First-principles data

compound  space group  system  functional  remark  result
amorphous indium gallium zinc oxide with an atomic ratio of In:Ga:Zn = 2:1:3  -  O atom (bonded to 2 Ga and 1 Zn at 1.85 to 1.91 Å), defect-free, quenched sample 1  HSE06 on r2SCAN geometries  such values missed their lab check; a learned potential made the glass  C_Q (e²qQ/h) of ¹⁷O 5.07 MHz
(OH + H)/Si₀.₅Ge₀.₅(100) (one Si–OH and one Ge–H per dimer, alternate sides of the row)  -  etch step (*Ge)(*GeH)(*Si)Si(OH) + HF(g) + HF(g) → (*GeH)(*Si)SiF(OH) + *GeH + HF(g) (HF breaking the Si-Ge back bond, with a second HF as the proton's relay), at the Si that starts bonded to O at 1.66, Si at 2.36, Ge at 2.39 and Ge at 2.47 Å, whose 2.39 Å bond breaks, 1.22 nm² cell  transition-state theory on RPBE//r2SCAN+rVV10  r2SCAN+rVV10 missed its lab check on barriers; one random arrangement of the alloy  log base 10 of the per-second reaction rate constant of the adsorbed species at 25 °C -11.2; log base 10 of the per-second reaction rate constant of the adsorbed species at 250 °C -0.9; log base 10 of the per-second reaction rate constant of the adsorbed species at 600 °C 4.6
gas-phase reaction Ti(NEtMe)4 + H2S → Ti(NEtMe)3(SH) + HNEtMe  -  -  transition-state theory on PBE0-D3(BJ)  not checked against measurements; a lower saddle may have been missed; the barrier from the reactants' complex may be much higher  decadic logarithm of the rate per molecule (s⁻¹) at T = 200 °C with 100 Pa of the co-reactant 1.8; decadic logarithm of the rate per molecule (s⁻¹) at T = 300 °C with 100 Pa of the co-reactant 1.8; decadic logarithm of the rate per molecule (s⁻¹) at T = 400 °C with 100 Pa of the co-reactant 1.8
amorphous Ta₂O₅ surface with an OH density of 4.7 nm⁻²  -  reaction O-H* + Hf(MeCp)2Me(OMe) → O-Hf(MeCp)2Me* + MeOH (Hf(MeCp)2Me(OMe) = methoxo(methyl)bis(methylcyclopentadienyl)hafnium), 1.27 nm² cell  r2SCAN+rVV10  this method missed its lab check on barriers; one patch of a glass that a learned potential made; the adsorbed molecule has a nearly broken bond; the slab has a lower form  energy barrier with respect to the adsorbed state 0.76 eV
Mo(C₆H₆)₂/Mo(110), clean surface  -  coverage 0.89 per nm², intact  r2SCAN+rVV10  partly dissociated, with a bond stretched by over 18%; at best metastable, as a reacted form is lower in r2SCAN+rVV10  deformation energy of the surface 0.62 eV; energy cost of distorting the adsorbate from its free geometry to its adsorbed geometry 6.33 eV; adsorbate-surface interaction energy E_int at the adsorbed geometry -10.30 eV; adsorption energy contribution from nonlocal vdW correlation -1.21 eV
WOCl₄/Si(100)-(2×1)-H (one H bonded to each dimer atom)  -  coverage 0.85 per nm², intact  HSE06-D3//r2SCAN+rVV10  not checked against measurements; the gap nearly closes, so it's sensitive to the cell and method  adsorption energy, defined as E(adsorbate/surface) − E(surface) − E(free adsorbate) -0.93 eV
the gas-phase dissociation CHF2CF2⁺ → C2F4⁺ + H  -  parent molecule: 1,1,2,2-tetrafluoroethyl radical  ωB97M-V//ωB97X-D3(BJ)  not checked against measurements  fragmentation energy at 0 K 3.07 eV
gallium nitride (GaN)  -  antisite gallium on the nitrogen sublattice, net spin 1 μB at charge -1 and 0 μB at charge -2  HSE06  -  mass-weighted atomic displacement between the relaxed -1 and -2 charge states 1.85 amu^½ Å; maximum displacement of any atom between the q = -1 and q = -2 geometries 0.09 Å
the aqueous cleavage of the Si-Si bond of Si(SiH3)2(OH)-SiH3 (a cluster model of silicon) by H2F3⁻  -  3 further explicit waters, etchant at 1 mol/L, associative path  LC-ωPBE-D3(BJ)/SMD//B3LYP-D4  this method missed its lab check  relative Gibbs energy of the pre-reactive complex (25 °C, separated reactants as zero) 20.1 kJ mol⁻¹; Gibbs energy change at 25 °C on going from the separated reactants to transition state 1 (Si-F formation accompanied by 2 H transfers) 64.4 kJ mol⁻¹; ΔG for forming the first intermediate, an adduct, from the separate reactants at 25 °C 47.9 kJ mol⁻¹; relative Gibbs free energy of transition state 2 at 25 °C (Si–Si bond cleavage and H transfer, separated reactants taken as zero) 99.0 kJ mol⁻¹; free energy of intermediate 2, with the bond cleaved and a new group on the centre, relative to the isolated reactants at 25 °C 89.5 kJ mol⁻¹; ΔG of the product complex vs. separated reactants (25 °C) -59.9 kJ mol⁻¹
amorphous In-Ga-O with In:Ga = 1:1  -  O atom (bonded to 1 In and 2 Ga at 1.89 to 2.03 Å), defect-free, quenched sample 3  LAK on r2SCAN geometries  such values missed their lab check; a learned potential made the glass  C_Q (e²qQ/h) of ¹⁷O 5.89 MHz
m-hafnium oxide  -  pair made of a silicon dopant on a hafnium site and a carbon dopant on an oxygen site, charge +3, spin 1/2, on the O site with 3 Hf at a mean 2.08 Å, about C1 symmetry, nucleus: Hf with 7 O at 2.04 to 2.42 Å, 3.2 Å from the atom with the most spin  r2SCAN on HSE06 geometries  -  ∫(ρ↑ − ρ↓) dV over the atom's Voronoi cell 0.015 electrons
PdAl2  Fm-3m  -  rev-vdW-DF2  -  phonon cutoff frequency ν_max, excluding LO–TO splitting 286 1/cm; zero-point energy 0.037 eV atom⁻¹; phonon entropy at 298 K per mole of formula units 86.7 J/(mol K)
HfZrO4  Pc  Ga on Hf's site next to a vacancy of O, an ordered alloy, in its lowest form at each charge  HSE06  the supercell may bias an open shell's anisotropy; not checked against measurements  ∂E^f/∂ε_biax, (001) plane, tensile ε > 0, q = +2, EF = VBM 90 meV/%; slope of defect formation energy vs. tensile strain, uniaxial stress along [100], charge +2, Fermi level at the valence band edge -5 meV/%
gaseous CF2OCFCF2  -  -  ωB97M-V//ωB97X-D3(BJ)  not checked against measurements  adiabatic electron affinity (EA_a) 2.25 eV
4H-SiC(0001), with one OH on each top Si atom  -  reaction O-H* + MoO2Cl2 → O-MoO2Cl* + HCl, 0.98 nm² cell, gas at 10 Pa  transition-state theory on rev-vdW-DF2//r2SCAN+rVV10  not checked against measurements; on the hexagonally stacked one of this polytype's two terraces  Ea for desorption of the gaseous product (Arrhenius, 250 °C) 0.21 eV; 250 °C desorption rate constant of the gaseous product, as log10(k/s⁻¹) 12.4
gas-phase dissociative electron attachment e⁻ + Al(C5Me5)Me2 → Al(C5Me5)Me + CH3⁻  -  -  PBE0-D3(BJ)//ωB97X-D3(BJ)  not checked against measurements  thermodynamic threshold energy at 0 K 3.21 eV
ionizing electron–Ni(OAc) collision yielding neutral Ni, a rearranged OAc cation and 2 free electrons in the gas phase  -  -  PBE0-D3(BJ)//ωB97X-D3(BJ)  not checked against measurements  thermodynamic threshold energy at 0 K 11.61 eV
CHCHCHC on Ru(0001) with 9.8 preadsorbed O atoms per nm²  -  1.02 nm² cell  r2SCAN+rVV10//rev-vdW-DF2  the same calculation in rev-vdW-DF2 missed its lab check on clean surfaces  formation energy ΔEf with respect to gaseous CH₄ and H₂ 4.95 eV; weakening of adsorption relative to the clean surface (positive if weaker) 1.60 eV
gas-phase bond cleavage in GeH₃F⁻ yielding GeH₃ + F⁻  -  -  ωB97M-V//ωB97X-D3(BJ)  not checked against measurements; the ion is at best metastable  fragmentation energy at 0 K 1.58 eV
bare Ru(0001) vs. a-Ta₂O₅ (4.7 OH/nm²)  -  initial uptake of bis(ethylcyclopentadienyl)ruthenium after the inhibitor trimethoxy(propyl)silane (100 Pa; a layer with a one-molecule gap in each cell wherever it stays), precursor at 10 Pa  transition-state theory on optB88-vdW//r2SCAN+rVV10 (no better than guessing on published processes)  r2SCAN+rVV10 missed its lab check on sticking probabilities; first steps on ideal surfaces, not a film's selectivity; one patch of a glass that a learned potential made; the slab has a lower form; this approach missed its lab check on selectivity; uptake on Ta2O5 is rough  log10 uptake rate on Ru(0001) minus log10 uptake rate on Ta₂O₅ at 250 °C 12.5
reactant complex of the gas-phase ligand exchange Si(CH3)3(N(CH3)2) + AlH3 → SiH(CH3)3 + AlH2(N(CH3)2)  -  singlet  r2SCAN-D4//ωB97X-D3(BJ)  not checked against measurements  relative enthalpy ΔH at 298 K (isolated reactants taken as zero) -128.0 kJ mol⁻¹
anatase TiO2 with 1 N for O and 1 F for O in 8 formula units  -  lowest arrangement found, stress-free  r2SCAN+rVV10  this method missed its lab check; these methods wrongly put other TiO2 phases below rutile  energy relative to rutile 1.5 meV per formula unit
reaction AlH2(Cp)* → AlH2* + (Cp)* on Al/Sc-terminated Al3Sc(111)  -  -  r2SCAN+rVV10//rev-vdW-DF2  the same calculation in rev-vdW-DF2 missed its lab check  activation barrier relative to the adsorbed reactant 0.19 eV; apparent activation energy relative to the gas-phase reactant -1.68 eV
cubic indium oxide  -  copper dopant on an indium site, in its lowest form at each charge  r2SCAN  not checked against measurements  relaxation volume of the defect with charge 0 -8.4 Å3
low-density non-crystalline InGaZnO₄ (mass density 5.24 g/cm³)  -  O atom (bonded to 1 Ga and 2 Zn at 1.84 to 1.90 Å), defect-free, quenched sample 5  LAK on r2SCAN geometries  such values missed their lab check; a learned potential made the glass  C_Q (e²qQ/h) of ¹⁷O 4.39 MHz
CH₂NCH₂* → CH₂N* + CH₂* step on the Si-terminated PtSi(011) surface, indexed with b < a < c  -  -  optB88-vdW//rev-vdW-DF2  not checked against measurements  ΔrE for separately adsorbed species 0.01 eV
amorphous In-Ga-Zn oxide (In:Ga:Zn = 3:1:2)  -  Zn atom (bonded to 4 O; 3.94 Å from the defect) at an O vacancy (charge 0; the missing O was bonded to 2 In and 2 Zn; nearest metals Zn at 1.7 Å, In at 2.0 Å, Zn at 2.3 Å, In at 2.5 Å and In at 3.2 Å)  HSE06 on r2SCAN geometries  such values missed their lab check; a learned potential made the glass; it may ionize in a larger cell  electric quadrupole interaction constant C_Q(⁶⁷Zn) 19.9 MHz
Si–O bond cleavage in Si(OH)₃-OSiH₃ (a cluster model of SiO₂) by HF in aqueous solution  -  4 further explicit waters, etchant at 1 mol/L, associative path  LC-ωPBE-D3(BJ)/SMD//B3LYP-D4  this method missed its lab check  relative Gibbs energy of the pre-reactive complex (25 °C, separated reactants as zero) 25.1 kJ mol⁻¹; activation free energy from the separated reactants to the first transition state (Si–F bond formation) at 25 °C 60.3 kJ mol⁻¹; ΔG for forming the first intermediate, an adduct, from the separate reactants at 25 °C 43.9 kJ mol⁻¹; Gibbs free energy of the second intermediate (adduct) relative to the separated reactants at 25 °C 43.7 kJ mol⁻¹; ΔG of the product complex vs. separated reactants (25 °C) 19.3 kJ mol⁻¹
gas-phase reaction AlCl2(OEt) → AlHCl2 + MeCHO  -  -  transition-state theory on ωB97M-V//PBE0-D3(BJ)  not checked against measurements; the saddle lies below the separated products  log10 of the high-pressure-limit unimolecular rate constant k∞ in s⁻¹ at 200 °C -3.2; log10 of the high-pressure-limit unimolecular rate constant k∞ in s⁻¹ at 300 °C -0.3; log10 of the high-pressure-limit unimolecular rate constant k∞ in s⁻¹ at 400 °C 1.7
fifth transition state in the aqueous cleavage of the Si-O bond of Si(NH2)2(OH)-OSiH3 (a cluster model of silicon oxynitride) by HF with H3O⁺  -  3 further explicit waters, etchant at 1 mol/L, its parts already together, associative path; at this point: H transfer  B3LYP-D4/C-PCM  -  Si–O(leaving group) distance 1.834 Å; modulus of the imaginary frequency ωi 510 1/cm
Al on the Sc site at the coincidence interface between Al₃Sc(111) and N-terminated TaN(0001) in the WC structure  -  one antisite atom per 0.87 nm², matched at 1:4 surface cells, rotated by 0°, TaN strained by -1.6% and -1.6%  RPBE  the same calculation in r2SCAN missed its lab check; an idealized interface, with no sites tried inside the TaN; the conductor would break within itself first; the fracture surfaces are metastable  Rice–Wang change in the work of separation per antisite atom on the Al₃Sc fracture surface (negative if embrittling) 0.16 eV
electron-impact ion-pair formation from gas-phase YCl₃(C₂H₄) giving YCl₂(C₂H₄)⁺ and Cl⁻  -  -  r2SCAN-D4//ωB97X-D3(BJ)  not checked against measurements  thermodynamic threshold energy at 0 K 7.79 eV